Computed values

When the point defect Li_i in cristobalite-like GeSe2 (I-42d) is calculated with r2SCAN+rVV10 (remark: this charge state isn't settled), the distance from the Li atom to its nearest neighbour, Se (charge -1) is 2.55 Å.